compound & space group & case & theory & result \\
\hline
GePb9 & R3m, #160 & - & PBEsol & volume 39.3 Å³ per atom \\
GaAl4N5 & Immm, #71 & at 3 GPa & r2SCAN & volume 8.4 Å³ per atom \\
Zn4SSe3 & P-43m, #215 & at 4 GPa & r2SCAN & volume 20.8 Å³ per atom \\
TiRuAl6 & P4/mmm, #123 & - & optB88-vdW & density of states within about 0.2 eV of the Fermi level 0.404 states/eV per atom \\
ZrIrZnIn & F-43m, #216 & +1% uniaxial strain along [110] & HSE06 & volume 17.3 Å³ per atom \\
barium hexafluorostannate (BaSnF6) & Fm-3m, #225 & - & PET-MAD-S 1.6 (machine-learned potential) & lowest optical phonon at the zone centre (negative if imaginary) 15.52 cm⁻¹ \\
Mg2Zn2CdO5 & Cm, #8 & - & rev-vdW-DF2 & formation energy -1.98 eV per atom \\
K2NaRbAg2Bi2 & Pm, #6 & - & PBEsol & volume 33.7 Å³ per atom \\